First-principles data

TaMoS4 in P-6m2
functional: PBE+D3(BJ)
lattice constant a: 3.227 Å
lattice constant c: 12.01 Å

FeNi2 in No. 139
functional: PET-OMat-S (machine-learned potential)
elastic constant C44: 121.4 GPa
Poisson's ratio (Hill average): 0.283
longitudinal speed of sound in a polycrystal: 5.628 km/s
transverse speed of sound in a polycrystal: 3.099 km/s
elastic Debye temperature: 461.9 K

Ga2AlSbAs2 in No. 156, (11-20) surface, t_film = 8.2 Å
functional: PBE+D3(BJ)
ionization potential: 4.89 eV

ZnCdIn4O8 in No. 216
functional: DFT-PBE
remark: doubtful
mean electronic relative permittivity: 5.000
long-wavelength refractive index (mean over directions): 2.236

MgCdZnO3 in No. 156
functional: DFT-r2SCAN
remark: doubtful: it includes the strain energy of another functional's geometry
formation energy: -1.87 eV per atom

Hf5ZrN6 in No. 10, arsenic-on-nitrogen substitution (site 2 of 4), 1 out of 12
functional: MACE-MPA-0 (machine-learned potential)
substitution energy: 4.63 eV

Cd5Se2Te3 in No. 8, neutral selenium-on-tellurium antisite defect (site 2 of 3), relative to the pure elements, supercell of 30 atoms
functional: PET-OMat-S (machine-learned potential)
formation energy: -0.29 eV

Na2CdSnS4 in No. 121, (001) surface, t_film = 6.6 Å
functional: DFT-PBEsol
mean distance to the nearest neighbour: 2.529 Å
distance between the film's outermost nuclei: 6.694 Å
shortest distance between two atoms: 2.341 Å

L12 PdPt3, (111) surface, t_film = 9.1 Å
functional: DFT-PBEsol
density of states within about 0.2 eV of the Fermi level: 1.994 states/eV per atom

AlTaN2O in Cc, (010) surface, 9.2 Å film
functional: DFT-r2SCAN
remark: doubtful: it includes the strain energy of another functional's geometry
surface energy: 1.72 J/m²

HfZrNi2Sn2 in R3m
functional: DFT (LDA)
calculated widest gap near the Fermi level: 0.452 eV
calculated gap between filled and empty levels: 0.452 eV

RbHg2 in No. 74, (100) surface, t_film = 5.3 Å
functional: DFT-r2SCAN
calculated band gap: 0.00 eV

GaAlAs2 in No. 156, neutral missing aluminum atom, -0.8% biaxial (0001) strain, 36-atom supercell, elemental reference states
functional: MACE-MPA-0 (machine-learned potential)
formation energy: 3.02 eV

HfSn2S6 in No. 12, atomically thin sheet, 2 ML
functional: DFT-r2SCAN
mean electron effective mass: 0.62 electron masses

B2 CoAl
functional: DFT-r2SCAN
density of states within about 0.2 eV of the Fermi level: 0.380 states/eV per atom
mean Fermi velocity: 3.128 10⁵ m/s

ScSnSe2I in No. 119, aluminum-on-tin substitution, 1 out of 5
functional: DFT-PBE
remark: doubtful
substitution energy: 0.07 eV

WMoGe2Si2 in No. 12, (100) surface, t_film = 4.0 Å
functional: WC
density of states within about 0.2 eV of the Fermi level: 1.007 states/eV per atom

In2CS in R3m, (11-20) surface, 5.8 Å film
functional: DFT (LDA)
electron affinity: 4.67 eV

MnTe, (110) film, about 10 Å thick, with Cd for the outermost Mn
functional: DFT-PBEsol
density of states within about 0.2 eV of the Fermi level: 0.555 states/eV per atom
spin polarisation near the Fermi level: -1.95 %
largest spin moment on one atom: 3.803 μB

Sn2Ge2H, sheet
functional: DFT-PBE
lattice constant a: 4.373 Å
height between the outermost atoms: 14.91 Å

InGaNAs in No. 156, (11-20) surface, t_film = 7.6 Å
functional: PBE+D3(BJ)
ionization potential: 5.11 eV

Zr2Fe in I4/mcm, (101) surface, 10.4 Å film
functional: DFT-r2SCAN
surface energy: 1.93 J/m²

ZrPtGe2 in No. 31, (100) surface, t_film = 4.1 Å
functional: DFT-PBEsol
mean distance to the nearest neighbour: 2.623 Å
distance between the film's outermost nuclei: 2.898 Å
shortest distance between two atoms: 2.589 Å

MgTiAgTl in F-43m, (110) surface, 7.2 Å film
functional: DFT-PBE
remark: doubtful
density of states at the Fermi level: 0.760 states/eV per atom